Relaxed structures from a DFT study of S substituting for Si at the coincidence interface of tetragonal MoSi2(110) with TiN(001)

They can include metastable forms and reference structures, such as a clean host or a free molecule. Learned potentials proposed many of the starting structures, and made any amorphous part.

A periodic cell (Mo36N48SSi71Ti48), relaxed in r2SCAN with the first 42 atoms held:
204
Lattice="9.0347 0 0 -2.2909 11.755 0 0 0 22.8702" pbc="T T T"
N 0.234 2.967 19.016
N 0.354 5.9 19.038
N 3.402 5.889 19.049
N 6.381 5.885 19.012
N 0.542 8.801 19.038
N 3.549 8.817 19.012
N 6.528 8.812 19.049
N 0.661 11.735 19.016
Ti 1.741 4.432 19.087
Ti 7.868 4.49 19.138
Ti 1.939 7.335 19.089
Ti -1.043 7.367 19.089
Ti 2.062 10.212 19.138
Ti -0.845 10.27 19.087
N 3.169 2.986 19.243
N 6.285 2.974 19.232
Ti 4.832 4.366 19.161
Ti 5.098 10.336 19.161
N -2.274 11.716 19.243
N 3.646 11.728 19.232
Ti 4.453 1.367 19.298
Ti 7.768 1.58 19.298
Ti 4.965 7.351 19.362
Ti 1.593 1.473 19.489
Mo 2.753 3.388 21.63
Mo -1.858 11.313 21.63
Si 2.808 0.728 21.701
Si 0.378 2.219 21.701
Mo 7.155 3.436 21.716
Si 0.463 4.779 21.66
Si 2.681 6.054 21.713
Si 7.207 6.079 21.724
Si 2.723 8.623 21.724
Si 7.25 8.648 21.713
Si 0.433 9.923 21.66
Mo 2.775 11.266 21.716
Si 7.232 0.849 21.844
Si 4.989 2.098 21.844
Si 4.942 4.861 21.774
Si 4.988 9.841 21.774
Mo 0.448 7.351 21.876
Mo 4.965 7.351 21.97
Si 6.117 0.134 1.121
Si 1.593 0.154 1.063
Mo 3.852 1.451 1.097
Mo 8.394 1.479 1.096
Si 1.617 2.776 1.062
Si 6.129 2.796 1.122
Si -0.68 4.089 1.073
Si 3.828 4.065 1.071
Mo 1.589 5.354 1.129
Si -0.663 6.692 1.12
Si 1.582 7.993 1.119
Mo -0.669 9.332 1.131
Si 1.6 10.596 1.074
Si 6.127 10.619 1.072
Mo 6.114 5.355 1.16
Si 3.833 6.693 1.166
Si 6.123 7.992 1.165
Mo 3.842 9.331 1.162
Si 2.754 0.806 3.37
Si 7.279 0.815 3.37
Si 0.479 2.11 3.368
Si 4.987 2.1 3.372
Mo 2.74 3.408 3.368
Mo 7.263 3.406 3.38
Si 0.488 4.727 3.371
Si 5.002 4.729 3.373
Si 2.716 6.018 3.382
Si 7.239 6.025 3.386
Mo 0.472 7.335 3.394
Mo 4.99 7.334 3.407
Si 2.739 8.646 3.388
Si 7.263 8.653 3.389
Si 0.454 9.943 3.37
Si 4.976 9.941 3.374
Mo -1.799 11.265 3.371
Mo 2.712 11.265 3.378
Si 1.621 0.138 5.626
Si 6.138 0.133 5.621
Mo 3.878 1.455 5.638
Mo 8.405 1.454 5.636
Si 1.634 2.759 5.623
Si 6.147 2.764 5.626
Si -0.653 4.056 5.626
Si 3.863 4.055 5.625
Mo 1.622 5.365 5.647
Mo 6.139 5.358 5.648
Si -0.629 6.685 5.649
Mo 3.862 9.292 5.644
Si 1.609 10.595 5.627
Si 6.136 10.601 5.63
Si 3.882 6.683 5.659
Si 1.599 7.975 5.651
Si 6.118 7.975 5.66
Mo -0.65 9.29 5.653
Si 2.783 0.78 7.916
Si 7.306 0.802 7.874
Si 0.5 2.084 7.9
Si 4.995 2.075 7.885
Mo 2.75 3.384 7.904
Mo 7.308 3.384 7.923
Si 0.531 4.724 7.861
Si 5.016 4.728 7.881
Si 7.271 6.03 7.903
Mo 0.494 7.317 7.919
Mo 5.012 7.318 7.907
Si 2.753 8.628 7.92
Si 0.471 9.929 7.923
Si 5.004 9.912 7.88
Mo -1.771 11.255 7.899
Mo 2.727 11.262 7.873
Si 2.738 6.01 7.966
Si 7.286 8.639 7.965
Si 6.199 0.07 10.02
Si 6.055 2.758 10.049
Mo 6.19 5.315 10.008
Mo 3.887 9.285 10.037
Mo 8.361 1.436 10.142
Si 3.884 4.068 10.101
Si 1.686 10.536 10.13
Si 6.121 10.599 10.091
Si 1.573 0.201 10.155
Mo 3.941 1.397 10.213
Si 1.731 2.65 10.154
S -0.683 4.075 10.16
Mo 1.586 5.285 10.162
Si 3.874 6.689 10.222
Si 6.157 7.879 10.204
Si 1.626 7.963 10.237
Mo -0.621 9.361 10.181
Si -0.595 6.776 10.259
Ti 0.227 3.062 12.322
Ti 0.606 11.693 12.46
Ti 0.038 0.059 12.637
N 4.513 1.432 12.605
N 7.689 1.556 12.569
Ti 6.486 8.875 12.61
Ti 3.546 11.634 12.617
Ti 3.12 2.934 12.668
Ti 6.304 3.046 12.725
N 1.747 4.495 12.721
Ti 6.395 5.986 12.717
Ti 3.471 8.718 12.738
N -0.914 10.213 12.699
N 1.563 1.509 12.823
N 4.763 4.39 12.816
Ti 3.35 5.838 12.756
N 1.94 7.352 12.839
Ti 0.514 8.802 12.83
N 2.057 10.252 12.806
N 5.116 10.341 12.825
N 7.813 4.448 12.864
Ti 0.331 5.917 12.856
N -1.115 7.356 12.859
N 4.945 7.351 12.886
N 2.976 0.013 14.825
N 6.002 0.029 14.834
N 9.013 0.019 14.824
Ti 1.574 1.479 14.801
Ti 4.581 1.47 14.814
Ti 7.619 1.488 14.819
N 3.175 2.94 14.833
N 6.188 2.929 14.844
N 3.531 8.838 14.847
N 6.532 8.847 14.846
Ti 5.109 10.315 14.838
N 0.174 2.946 14.858
Ti 1.748 4.385 14.903
Ti 4.794 4.404 14.871
Ti 7.777 4.397 14.878
N 0.343 5.89 14.876
N 3.358 5.87 14.858
N 6.361 5.875 14.858
Ti -1.109 7.359 14.913
Ti 1.951 7.36 14.916
Ti 4.955 7.365 14.864
N 0.51 8.827 14.861
Ti -0.916 10.306 14.88
Ti 2.126 10.328 14.864
Ti 3.004 0.049 17.012
Ti 6.002 0.031 17.033
Ti 9.022 0.028 17.002
N 1.585 1.474 17.008
N 4.593 1.479 17.047
Ti 0.169 2.901 17.02
Ti 3.179 2.921 16.996
Ti 6.202 2.919 17.009
N 1.779 4.407 17.012
N 4.784 4.392 17.049
N 7.798 4.403 17.035
Ti 0.356 5.876 16.962
Ti 3.408 5.897 17.009
Ti 6.356 5.897 17.012
N 1.95 7.349 17.019
N -1.073 7.364 17.017
N 4.958 7.357 17.024
Ti 0.522 8.832 16.96
Ti 3.557 8.819 17.004
Ti 6.503 8.816 17.026
N -0.902 10.301 17
N 2.115 10.305 17.021
N 5.129 10.316 17.041
N 7.611 1.471 17.052

A periodic cell (Mo36N48SSi71Ti48), relaxed in r2SCAN with the first 42 atoms held:
204
Lattice="9.0347 0 0 -2.2909 11.755 0 0 0 22.8702" pbc="T T T"
N 0.234 2.967 19.016
N 0.354 5.9 19.038
N 3.402 5.889 19.049
N 6.381 5.885 19.012
N 0.542 8.801 19.038
N 3.549 8.817 19.012
N 6.528 8.812 19.049
N 0.661 11.735 19.016
Ti 1.741 4.432 19.087
Ti 7.868 4.49 19.138
Ti 1.939 7.335 19.089
Ti -1.043 7.367 19.089
Ti 2.062 10.212 19.138
Ti -0.845 10.27 19.087
N 3.169 2.986 19.243
N 6.285 2.974 19.232
Ti 4.832 4.366 19.161
Ti 5.098 10.336 19.161
N -2.274 11.716 19.243
N 3.646 11.728 19.232
Ti 4.453 1.367 19.298
Ti 7.768 1.58 19.298
Ti 4.965 7.351 19.362
Ti 1.593 1.473 19.489
Mo 2.753 3.388 21.63
Mo -1.858 11.313 21.63
Si 2.808 0.728 21.701
Si 0.378 2.219 21.701
Mo 7.155 3.436 21.716
Si 0.463 4.779 21.66
Si 2.681 6.054 21.713
Si 7.207 6.079 21.724
Si 2.723 8.623 21.724
Si 7.25 8.648 21.713
Si 0.433 9.923 21.66
Mo 2.775 11.266 21.716
Si 7.232 0.849 21.844
Si 4.989 2.098 21.844
Si 4.942 4.861 21.774
Si 4.988 9.841 21.774
Mo 0.448 7.351 21.876
Mo 4.965 7.351 21.97
Si 1.567 0.178 1.06
Si 6.089 0.158 1.119
Mo 3.823 1.476 1.094
Mo 8.367 1.504 1.093
Si 1.59 2.8 1.062
Si 6.101 2.82 1.12
Si -0.707 4.112 1.072
Si 3.801 4.089 1.072
Mo 1.562 5.377 1.129
Si -0.691 6.715 1.118
Si 1.555 8.018 1.119
Mo -0.696 9.355 1.126
Si 1.572 10.62 1.073
Si 6.1 10.644 1.07
Mo 6.085 5.378 1.16
Si 3.804 6.716 1.163
Si 6.096 8.016 1.165
Mo 3.813 9.353 1.157
Si 2.702 0.851 3.367
Si 7.226 0.86 3.362
Si 4.935 2.145 3.37
Si 0.427 2.155 3.368
Mo 7.211 3.449 3.374
Mo 2.688 3.451 3.37
Si 0.434 4.771 3.368
Si 4.948 4.773 3.374
Si 2.662 6.062 3.384
Si 7.186 6.069 3.386
Mo 0.419 7.379 3.391
Mo 4.937 7.379 3.402
Si 2.686 8.69 3.382
Si 7.211 8.698 3.385
Si 0.402 9.989 3.368
Si 4.924 9.986 3.37
Mo -1.85 11.31 3.362
Mo 2.659 11.31 3.372
Si 1.547 0.206 5.62
Si 6.063 0.201 5.616
Mo 3.803 1.522 5.635
Mo 8.332 1.511 5.627
Si 1.561 2.83 5.625
Si 6.072 2.829 5.621
Si -0.726 4.125 5.622
Si 3.783 4.12 5.639
Mo 1.54 5.424 5.648
Mo 6.058 5.424 5.64
Si -0.711 6.75 5.645
Si 1.519 8.04 5.647
Mo -0.731 9.365 5.644
Mo 3.787 9.36 5.633
Si 1.537 10.661 5.623
Si 6.061 10.667 5.617
Si 3.804 6.747 5.651
Si 6.043 8.04 5.651
Si 2.691 0.862 7.903
Si 7.208 0.885 7.878
Si 0.373 2.174 7.855
Si 4.898 2.166 7.888
Mo 7.188 3.455 7.873
Si 0.396 4.811 7.9
Si 4.909 4.814 7.887
Si 2.631 6.093 7.942
Si 7.164 6.105 7.91
Mo 0.386 7.425 7.892
Mo 4.909 7.408 7.886
Si 2.653 8.714 7.905
Si 0.374 10.011 7.914
Si 4.911 9.999 7.864
Mo -1.864 11.35 7.902
Mo 2.637 11.351 7.87
Mo 2.642 3.446 7.952
Si 7.188 8.721 7.957
Si 6.083 0.192 10.034
Si 6.012 2.898 10.034
Mo 6.026 5.454 10.03
Mo 3.789 9.403 10.004
Si 1.503 0.242 10.135
Si 8.191 4.247 10.141
Mo 1.455 5.418 10.078
Si 1.59 10.623 10.096
Si 6.018 10.683 10.084
Mo 3.823 1.52 10.151
Mo 8.267 1.55 10.198
S 1.613 2.81 10.249
Si 3.831 4.196 10.154
Si -0.724 6.782 10.227
Si 3.739 6.866 10.176
Si 1.492 8.029 10.206
Si 6.051 8.021 10.194
Mo -0.733 9.439 10.207
Ti 0.33 3.022 12.344
Ti 0.617 11.676 12.399
Ti 3.447 5.778 12.477
Ti 0.072 0.016 12.595
N 4.545 1.399 12.622
N 7.746 1.536 12.584
Ti 6.418 3.055 12.616
Ti 6.454 5.954 12.742
Ti 3.52 8.664 12.72
Ti 6.556 8.843 12.738
N -0.875 10.182 12.678
Ti 3.567 11.603 12.656
N 1.621 1.48 12.837
Ti 3.226 2.906 12.821
N 1.844 4.409 12.845
N 7.905 4.424 12.823
Ti 0.429 5.875 12.82
N -1.046 7.311 12.832
N 2.01 7.306 12.834
Ti 0.562 8.778 12.826
N 2.086 10.23 12.8
N 5.165 10.305 12.802
N 4.828 4.345 12.866
N 4.983 7.32 12.877
N 6.034 0.003 14.829
Ti 1.589 1.449 14.825
Ti 4.63 1.44 14.837
Ti 7.648 1.465 14.81
N 6.227 2.909 14.847
N 3.564 8.815 14.842
N 6.567 8.82 14.842
Ti 5.136 10.302 14.843
N 0.717 11.746 14.843
N -2.285 11.75 14.819
N 0.209 2.924 14.868
N 3.22 2.916 14.878
Ti 1.806 4.394 14.9
Ti 4.835 4.396 14.868
Ti 7.821 4.365 14.873
N 3.402 5.846 14.876
N 0.389 5.867 14.866
N 6.407 5.855 14.851
Ti -1.052 7.33 14.903
Ti 2.001 7.319 14.907
Ti 4.973 7.324 14.861
N 0.549 8.802 14.855
Ti -0.873 10.302 14.883
Ti 2.149 10.296 14.853
Ti 0.006 0.02 17.005
Ti 3.019 0.035 17.015
Ti 6.019 0.017 17.01
N 1.599 1.463 17.018
N 7.628 1.46 17.046
Ti 0.179 2.889 17.022
Ti 3.197 2.909 16.989
Ti 6.222 2.908 17.049
N 1.8 4.397 17.029
N 7.815 4.392 17.03
Ti 0.377 5.87 16.965
Ti 3.433 5.889 17.039
Ti 6.379 5.886 17.005
N 1.971 7.338 17.014
N 4.972 7.344 17.021
N -1.052 7.353 17.013
Ti 0.539 8.822 16.955
Ti 3.571 8.8 17.003
Ti 6.524 8.804 17.005
N -0.884 10.288 16.997
N 2.13 10.291 17.02
N 5.146 10.303 17.039
N 4.614 1.468 17.06
N 4.807 4.385 17.054

A periodic cell (Mo36N48SSi71Ti48), relaxed in r2SCAN with the first 42 atoms held:
204
Lattice="9.0347 0 0 -2.2909 11.755 0 0 0 22.8702" pbc="T T T"
N 0.234 2.967 19.016
N 0.354 5.9 19.038
N 3.402 5.889 19.049
N 6.381 5.885 19.012
N 0.542 8.801 19.038
N 3.549 8.817 19.012
N 6.528 8.812 19.049
N 0.661 11.735 19.016
Ti 1.741 4.432 19.087
Ti 7.868 4.49 19.138
Ti 1.939 7.335 19.089
Ti -1.043 7.367 19.089
Ti 2.062 10.212 19.138
Ti -0.845 10.27 19.087
N 3.169 2.986 19.243
N 6.285 2.974 19.232
Ti 4.832 4.366 19.161
Ti 5.098 10.336 19.161
N -2.274 11.716 19.243
N 3.646 11.728 19.232
Ti 4.453 1.367 19.298
Ti 7.768 1.58 19.298
Ti 4.965 7.351 19.362
Ti 1.593 1.473 19.489
Mo 2.753 3.388 21.63
Mo -1.858 11.313 21.63
Si 2.808 0.728 21.701
Si 0.378 2.219 21.701
Mo 7.155 3.436 21.716
Si 0.463 4.779 21.66
Si 2.681 6.054 21.713
Si 7.207 6.079 21.724
Si 2.723 8.623 21.724
Si 7.25 8.648 21.713
Si 0.433 9.923 21.66
Mo 2.775 11.266 21.716
Si 7.232 0.849 21.844
Si 4.989 2.098 21.844
Si 4.942 4.861 21.774
Si 4.988 9.841 21.774
Mo 0.448 7.351 21.876
Mo 4.965 7.351 21.97
Si 1.577 0.178 1.062
Si 6.1 0.158 1.121
Mo 3.834 1.476 1.097
Mo 8.375 1.505 1.099
Si 1.599 2.799 1.054
Si 6.112 2.82 1.118
Si -0.697 4.112 1.07
Si 3.81 4.088 1.07
Mo 1.572 5.378 1.131
Si -0.679 6.717 1.117
Si 1.567 8.019 1.115
Mo -0.684 9.355 1.131
Si 1.585 10.621 1.072
Si 6.112 10.645 1.07
Mo 6.097 5.379 1.163
Si 3.815 6.718 1.162
Si 6.108 8.018 1.161
Mo 3.828 9.354 1.163
Si 2.722 0.852 3.372
Si 7.253 0.861 3.372
Si 4.955 2.143 3.369
Si 0.448 2.154 3.372
Mo 2.705 3.45 3.363
Mo 7.231 3.457 3.382
Si 0.455 4.769 3.365
Si 4.973 4.776 3.365
Si 2.681 6.063 3.378
Si 7.21 6.072 3.377
Mo 0.441 7.378 3.395
Mo 4.963 7.376 3.406
Si 2.708 8.695 3.382
Si 7.233 8.702 3.385
Si 0.424 9.992 3.369
Si 4.948 9.989 3.372
Mo -1.827 11.311 3.369
Mo 2.683 11.312 3.38
Si 1.58 0.208 5.632
Si 6.099 0.2 5.624
Mo 3.839 1.527 5.644
Mo 8.371 1.516 5.64
Si 6.113 2.81 5.616
Si -0.695 4.124 5.623
Si 3.793 4.104 5.555
Si -0.676 6.755 5.636
Si 3.819 6.767 5.63
Si 1.549 8.05 5.645
Mo -0.702 9.364 5.649
Mo 3.821 9.361 5.638
Si 1.566 10.664 5.631
Si 6.095 10.674 5.63
Si 1.589 2.825 5.65
Mo 1.575 5.426 5.651
Mo 6.067 5.417 5.676
Si 6.073 8.046 5.653
Si 2.73 0.883 7.935
Si 7.26 0.897 7.89
Si 4.96 2.111 7.908
Si 0.443 2.197 7.94
Mo 2.725 3.473 7.922
Mo 7.207 3.47 7.866
Si 0.456 4.789 7.914
S 4.985 4.861 7.861
Si 2.633 6.135 7.942
Si 7.295 6.146 7.895
Mo 0.436 7.435 7.891
Mo 4.949 7.366 7.875
Si 2.704 8.711 7.908
Si 0.412 10.018 7.927
Si 4.951 10.006 7.87
Mo 2.676 11.338 7.873
Mo -1.821 11.351 7.917
Si 7.227 8.738 7.969
Mo 6.071 5.447 9.913
Si 6.134 0.158 10.025
Mo 3.835 9.373 10.008
Si 6.056 2.905 10.051
Si -0.757 4.218 10.147
Mo 1.524 5.435 10.084
Si 1.633 10.613 10.115
Si 6.062 10.679 10.092
Si 1.533 0.31 10.175
Mo 3.916 1.484 10.214
Mo 8.29 1.56 10.207
Si 1.634 2.812 10.192
Si -0.681 6.777 10.232
Si 3.778 6.83 10.222
Si 1.535 8.045 10.217
Si 6.092 7.987 10.21
Mo -0.698 9.445 10.216
Si 3.789 4.147 10.265
Ti 0.613 11.675 12.436
Ti 0.274 2.996 12.476
Ti 0.058 0.005 12.601
N 4.529 1.402 12.617
N 7.7 1.5 12.602
Ti 3.39 5.794 12.643
Ti 3.562 11.602 12.635
Ti 3.142 2.909 12.665
Ti 6.344 3.008 12.692
Ti 6.411 5.935 12.703
Ti 3.503 8.676 12.72
Ti 6.53 8.832 12.72
N -0.891 10.173 12.683
N 1.594 1.452 12.845
N 7.84 4.408 12.819
Ti 0.378 5.867 12.821
N -1.082 7.303 12.835
N 1.971 7.31 12.834
Ti 0.551 8.774 12.832
N 2.073 10.225 12.805
N 5.144 10.298 12.814
N 4.808 4.345 12.855
N 1.786 4.426 12.88
N 4.965 7.312 12.876
N 6.015 0.001 14.835
Ti 1.585 1.447 14.819
Ti 4.596 1.444 14.812
Ti 7.622 1.444 14.817
N 6.207 2.901 14.845
N 6.382 5.847 14.848
N 3.547 8.809 14.841
N 6.551 8.815 14.842
Ti 5.12 10.292 14.849
N 0.702 11.74 14.834
N 6.739 11.744 14.825
N 0.187 2.915 14.851
N 3.198 2.912 14.86
Ti 1.787 4.384 14.905
Ti 4.806 4.381 14.869
Ti 7.798 4.372 14.876
N 3.379 5.845 14.864
N 0.364 5.862 14.87
Ti -1.082 7.319 14.899
Ti 1.97 7.322 14.907
Ti 4.968 7.329 14.861
N 0.53 8.799 14.86
Ti -0.892 10.288 14.888
Ti 2.146 10.301 14.858
Ti 3.01 0.031 17.014
Ti 6.011 0.017 17.027
Ti 9.026 0.011 17.011
N 1.594 1.462 17.014
N 7.618 1.457 17.049
Ti 0.169 2.885 17.021
Ti 3.191 2.912 17.029
Ti 6.212 2.907 17.026
N 1.79 4.392 17.03
N 7.806 4.39 17.031
Ti 0.366 5.865 16.968
Ti 3.421 5.887 17.029
Ti 6.364 5.878 17.007
N -1.063 7.349 17.012
N 1.961 7.337 17.016
N 4.965 7.342 17.019
Ti 0.532 8.82 16.957
Ti 3.565 8.803 17.003
Ti 6.517 8.803 17.011
N -0.892 10.286 17
N 2.122 10.29 17.02
N 5.137 10.301 17.04
N 4.602 1.464 17.051
N 4.795 4.381 17.052

A slab (Mo36N48SSi71Ti48), relaxed in r2SCAN with the first 42 atoms held:
204
Lattice="9.0347 0 0 -2.2909 11.755 0 0 0 33.37" pbc="T T F"
N 0.235 2.967 12.846
N 6.382 5.885 12.843
N 3.549 8.816 12.843
N 0.661 11.734 12.846
Ti 1.741 4.432 12.917
N 0.354 5.9 12.868
N 3.402 5.889 12.88
Ti 1.939 7.334 12.92
Ti -1.043 7.367 12.92
N 0.542 8.801 12.868
N 6.528 8.812 12.88
Ti -0.845 10.269 12.917
Ti 4.832 4.366 12.992
Ti 7.868 4.489 12.969
Ti 2.062 10.212 12.969
Ti 5.098 10.335 12.992
Ti 4.453 1.366 13.128
Ti 7.769 1.58 13.128
N 3.169 2.985 13.073
N 6.285 2.974 13.062
N -2.274 11.716 13.073
N 3.646 11.727 13.062
Ti 4.965 7.35 13.192
Ti 1.593 1.473 13.319
Si 2.808 0.728 15.532
Si 0.379 2.218 15.532
Mo 2.753 3.388 15.46
Mo 7.155 3.435 15.546
Si 0.463 4.778 15.491
Si 2.681 6.053 15.543
Si 7.25 8.648 15.543
Si 0.433 9.923 15.491
Mo -1.858 11.313 15.46
Mo 2.775 11.266 15.546
Si 4.943 4.86 15.604
Si 7.207 6.079 15.554
Si 2.724 8.622 15.554
Si 4.988 9.841 15.604
Si 7.232 0.849 15.675
Si 4.99 2.097 15.675
Mo 0.448 7.35 15.706
Mo 4.965 7.35 15.801
N 1.593 1.473 6.526
N 1.776 4.408 6.538
N 4.787 4.405 6.546
N 7.796 4.406 6.53
N -1.058 7.349 6.527
N 1.954 7.352 6.527
N 4.965 7.351 6.494
N -0.88 10.293 6.538
N 2.135 10.295 6.53
N 5.143 10.296 6.546
N 4.609 1.474 6.563
N 7.612 1.472 6.563
Ti 3.01 0.012 6.715
Ti 6.024 0.009 6.737
Ti 9.03 0.007 6.733
Ti 0.177 2.934 6.715
Ti 3.191 2.939 6.733
Ti 6.198 2.937 6.737
Ti 0.357 5.873 6.689
Ti 3.376 5.879 6.695
Ti 6.377 5.875 6.691
Ti 0.539 8.828 6.689
Ti 3.553 8.826 6.691
Ti 6.555 8.822 6.695
N -0.002 0.009 8.731
N 3.007 0.005 8.704
N 6.019 0.007 8.74
Ti 1.593 1.473 8.709
N 0.179 2.941 8.704
N 3.188 2.937 8.731
N 6.202 2.939 8.74
Ti 1.784 4.413 8.734
Ti 4.787 4.408 8.745
Ti 7.793 4.405 8.713
N 0.357 5.878 8.665
N 3.376 5.879 8.685
N 6.379 5.879 8.68
Ti 1.952 7.344 8.714
Ti -1.057 7.357 8.714
Ti 4.965 7.35 8.668
N 0.538 8.823 8.665
N 3.552 8.822 8.68
N 6.554 8.821 8.685
Ti -0.888 10.288 8.734
Ti 2.138 10.296 8.713
Ti 5.143 10.293 8.745
Ti 4.612 1.475 8.763
Ti 7.61 1.471 8.762
Ti 0.01 0.03 10.844
Ti 3.002 0.033 10.816
Ti 0.184 2.913 10.815
Ti 3.177 2.916 10.845
Ti 0.354 5.874 10.782
Ti 3.424 5.909 10.821
Ti 6.372 5.891 10.813
N 1.954 7.344 10.836
N -1.058 7.357 10.836
N 4.965 7.35 10.835
Ti 0.542 8.827 10.782
Ti 3.558 8.81 10.813
Ti 6.507 8.791 10.821
Ti 5.998 0.01 10.877
N 1.593 1.473 10.877
N 4.605 1.479 10.937
N 7.617 1.467 10.937
Ti 6.224 2.936 10.877
N 1.788 4.414 10.852
N 4.79 4.394 10.89
N 7.801 4.409 10.863
N -0.892 10.287 10.852
N 2.129 10.292 10.863
N 5.14 10.307 10.889
Si 6.107 0.145 17.832
Si 1.583 0.165 17.773
Mo 3.841 1.459 17.797
Mo 8.382 1.486 17.796
Si 1.605 2.781 17.774
Si 6.115 2.8 17.833
Si -0.691 4.095 17.781
Si 3.817 4.072 17.781
Mo 1.578 5.36 17.825
Si -0.676 6.697 17.825
Si 1.572 8.003 17.823
Mo -0.681 9.34 17.826
Si 1.587 10.606 17.782
Si 6.115 10.628 17.781
Mo 6.102 5.362 17.858
Si 3.819 6.699 17.87
Si 6.114 8.002 17.87
Mo 3.829 9.339 17.857
Si 2.733 0.822 20.092
Si 7.255 0.829 20.093
Si 0.455 2.124 20.092
Si 4.968 2.117 20.092
Mo 2.717 3.42 20.071
Mo 7.239 3.421 20.076
Si 0.459 4.736 20.078
Si 4.977 4.739 20.088
Si 2.695 6.032 20.087
Si 7.216 6.036 20.097
Mo 0.448 7.35 20.084
Mo 4.966 7.352 20.095
Si 2.714 8.663 20.092
Si 7.239 8.669 20.093
Si 0.436 9.964 20.08
Si 4.956 9.961 20.083
Mo -1.819 11.279 20.069
Mo 2.692 11.28 20.08
Mo 8.372 1.464 22.341
Si 1.598 2.779 22.349
Mo 1.585 5.394 22.323
Mo 6.096 5.392 22.339
Si -0.675 6.701 22.347
Si 3.85 6.696 22.344
Si 1.571 8.003 22.344
Si 6.09 8.001 22.349
Mo -0.684 9.314 22.335
Mo 3.835 9.312 22.335
Si 6.093 10.626 22.345
Si 1.59 0.165 22.351
Si 6.111 0.166 22.364
Mo 3.857 1.474 22.352
Si 6.113 2.78 22.356
Si -0.689 4.074 22.362
Si 3.842 4.078 22.358
Si 1.578 10.623 22.351
Si 2.736 0.829 24.639
Mo 2.707 3.44 24.579
Mo 7.278 3.457 24.552
Si 0.486 4.762 24.563
Si 2.713 6.039 24.604
Si 7.21 6.031 24.64
Mo 4.97 7.344 24.57
Mo 0.447 7.364 24.576
Si 2.721 8.662 24.616
Si 7.231 8.663 24.628
Si 0.423 9.963 24.634
Si 4.949 9.956 24.624
Mo 2.696 11.248 24.588
Mo -1.826 11.265 24.579
Si 7.233 0.857 24.683
Si 0.444 2.115 24.65
Si 4.98 2.125 24.703
Si 5.005 4.706 24.675
Mo 1.595 5.425 26.741
Si 1.515 0.217 26.836
Mo 3.803 1.447 26.803
Mo 8.303 1.518 26.844
Si -0.581 4.128 26.762
Mo 6.112 5.305 26.84
Si -0.631 6.74 26.846
Si 3.878 6.675 26.82
Si 6.076 7.893 26.845
Si 1.562 7.995 26.832
Mo -0.707 9.331 26.783
Mo 3.859 9.261 26.77
Si 6.088 10.642 26.837
Si 6.048 0.125 26.921
Si 1.621 2.83 26.861
Si 3.812 4.04 26.896
Si 1.613 10.6 26.86
S 7.19 3.411 28.316
